Si(100)-(2×1):H with one H per dimer atom, etch step (*Si)2SiH2 → the surface without it + SiH2(g) (SiH2 leaving; once the site has reacted with 1 H2), simulation cell of 1.18 nm² | HSE06-D3(BJ)//r2SCAN+rVV10 (remark: r2SCAN+rVV10 missed its lab check on desorption) | ΔE_r (final state: separated products): 4.98 eV